Calculated properties

PET-OMat-S (machine-learned potential) predicts that the (110) surface of GaAl4N5 (I4/m) (4.6 Å film) has a surface energy of 2.3 J/m2.